DFT results

InGaZnO4 (R3m) containing 3.1×10²¹ cm⁻³ of W_In defects (25% of In sites), layered Ga/Zn ordering, periodically repeated neutral impurities, r2SCAN lattice of the pure host crystal, spin-orbit coupling not included / LAK on r2SCAN geometries (remark: not checked against measurements; dopant states pin the Fermi level, so the carrier count is an estimate) / mean energy of the majority-spin W d level in the conduction band (above the valence band edge): 2.58 eV / bottom of the majority-spin W d level in the conduction band (above the valence band edge): 2.01 eV / top of the majority-spin W d level in the conduction band (above the valence band edge): 2.83 eV / filling of the majority-spin W d level in the conduction band: 95 % / share on W of the majority-spin W d level in the conduction band: 77 %